{"compound": "amorphous InGaZnO4 (cooled at 270 K/ps)", "system": "O atom (bonded to 2 In and 1 Zn; 3.01 Å from the defect) at interstitial H (charge -1; as a hydroxyl; nearest metals Ga at 2.5 Å, Zn at 2.6 Å, Ga at 2.6 Å, In at 2.8 Å and Ga at 3.0 Å)", "method": "r²SCAN", "remark": "not checked against measurements; a learned potential made the glass; metals trap two of the electrons, and in HSE06 such forms are almost never as stable as charge +1; includes a lasting rearrangement of the glass; without the cell's charged background, about 0.2 eV higher per unit of positive charge; with the core hole its sign may differ", "initial-state O 1s core-level binding energy shift relative to the O average in the defect-free film [eV]": -0.44, "change in the atom's initial-state O 1s binding energy on introducing the defect [eV]": 0.34}